First-principles data

formula  case  method  e²qQ/h for ⁶⁹Ga [MHz]  Voronoi spin population of the atom [electrons]
GaN  Li<sub>Ga</sub>-Sc<sub>Ga</sub> pair, charge -1, spin 1/2, about C1 symmetry, nucleus: Ga with 4 N at 1.94 to 1.95 Å, 3.51 Å from the atom with the most spin  r²SCAN on HSE06 geometries  1.56  -0.002